Computed values

Cu₂Pd₃O₈ (C2/m, no. 12) | r2SCAN+U | cell volume per atom 10.9 A^3/atom
Mg₂Rh₃Sb (R3̄m, no. 166) | DFT (PBEsol) | density 7.77 g cm⁻³ | energy above the convex hull of competing phases 216 meV/atom | density of states at the Fermi level 0.63 per eV per atom
Bi9Sb4As3 (R3m) | r2SCAN+rVV10 | cell volume per atom 31.6 A^3/atom
PbGe₂I₆ (R3̄, no. 148) | r2SCAN+rVV10 | shear modulus of elasticity 9 GPa | Young's modulus (Y) 23 GPa
NdNiAl₄Ge₂ (R3̄m, no. 166) | r2SCAN meta-GGA | cell volume per atom 19.0 A^3/atom
Nb₂BSe (P6₃/mmc, no. 194) | DFT (PBEsol) | heat of formation -0.81 eV per atom
Hf₃Ag(221) (Pm3̄m, no. 221) | r2SCAN meta-GGA | surface formation energy 1.85 J/m²
MgAu₂Ga (P6₃/mmc, no. 194) | r2SCAN meta-GGA | current spin polarisation (positive for majority spin) 0.00 % | minimum plasma frequency over all directions 4.24 eV | max. eigenvalue of the ωp tensor 7.29 eV | ρλ 14.3 10⁻¹⁶ Ω m² | ρλ figure of merit along the optimum axis 11.5 10⁻¹⁶ Ω m² | ρ0λ along the worst transport axis 27.4 10⁻¹⁶ Ω m²